compound; system; functional; remark; result
polar orthorhombic (Pca21) Hf0.5Zr0.5O2 with Er on 6.25% of the cation sites and compensating vacancies on 1.56% of the O sites; (001) film at 0% biaxial strain, one quasi-random Hf15Zr15Er2O63 cell, lowest unconstrained path found for polarization reversal in 32 formula units; r2SCAN+rVV10; 4f levels left out; "volume per cation site (at the transition state) 33.93 Å³; computed band gap (at the transition state) 4.1 eV"
Se-for-anion substituted P42/nmc Hf0.5Zr0.5O2, 1.56% of the anion sites; no applied stress, one SQS realization with cell contents Hf16Zr16O63Se; r2SCAN+rVV10; the tetragonal cell is distorted, and is tetragonal only on average; volume per cation site 34.19 Å³
zinc blende Al0.67Sc0.33N with Zn on 2.08% of the cation sites and O on 2.08% of the anion sites; stress-free, one quasi-random Al31Sc16ZnN47O cell; r2SCAN+rVV10; -; volume per cation site 23.29 Å³
tetragonal P42/nmc HfO2 with Ba substituting 6.25% of the cation sites and charge-compensating vacancies on 3.12% of the O sites; coherent with the (001) plane of the polar phase at -2% biaxial strain, in its own most stable orientation, one SQS supercell (Hf30Ba2O62); r2SCAN+rVV10; the tetragonal cell is distorted, and is tetragonal only on average; "volume per cation site 33.28 Å³; mean in-plane stress (positive if tensile) -6.3 GPa"
Tb-doped polar orthorhombic HfO2 (Pca2₁) with Tb on 12.5% of cation sites and charge-compensating vacancies on 3.12% of O sites; zero stress, one Hf28Tb4O62 SQS supercell, coherent switching path through the t-phase; r2SCAN+rVV10; 4f levels left out; "volume per cation site (at the transition state) 33.85 Å³; computed band gap (at the transition state) 4.5 eV"
In-doped polar orthorhombic ZrO2 (Pca2₁) with In on 6.25% of cation sites and charge-compensating vacancies on 1.56% of O sites; uniform cation-plane-crossing switching path through Pbcm (oxygen crosses), (111) film, ε_biax = -2%, one quasirandom Zr30In2O63 cell; r2SCAN+rVV10; -; "volume per cation site (at the transition state) 32.92 Å³; computed band gap (at the transition state) 3.8 eV"
Mg-doped polar orthorhombic Hf0.25Zr0.75O2 (Pca2₁) with Mg on 6.25% of cation sites and charge-compensating vacancies on 3.12% of O sites; no applied stress, one SQS realization with cell contents Zr23Hf7Mg2O62; r2SCAN+rVV10; -; "volume per cation site 33.63 Å³; mean polar displacement of the anions from their fluorite sites 0.243 Å"
antipolar orthorhombic (Pbca) HfO2 doped with 18.8 cat.% Ho, charge-compensated by oxygen vacancies on 4.69% of the O sites; no applied stress, one SQS realization with cell contents Hf26Ho6O61; r2SCAN+rVV10; a more distorted form of the stress-free antipolar phase is lower; volume per cation site 34.01 Å³
cation–anion codoped Pca2₁ ZrO2 (Sc on 3.12% of cation sites, Cl on 1.56% of anion sites); zero stress, single Zr31ScO63Cl SQS, homogeneous polarization switching via Pbcm, O ions crossing the cation planes; r2SCAN+rVV10; -; "volume per cation site (at the transition state) 33.36 Å³; computed band gap (at the transition state) 4.4 eV"